Computed values

a-Al2O3 slab with 7.2 surface OH per nm², reaction Hf(MeCp)2Me(OMe) → Hf(MeCp)2(OMe)* + Me* (Hf(MeCp)2Me(OMe) = methoxo(methyl)bis(methylcyclopentadienyl)hafnium), simulation cell cross-section 2.22 nm² by r2SCAN+rVV10 (remark: one patch of a glass that a learned potential made; the slab has a lower form) => Bader atomic charge of the Al atom taking part in the reaction, at the transition state 2.58 e, Bader atomic charge of the O atom taking part in the reaction, at the transition state -1.40 e, Bader atomic charge of the Hf atom taking part in the reaction, at the transition state 2.37 e, Bader atomic charge of the C atom taking part in the reaction, at the transition state -0.61 e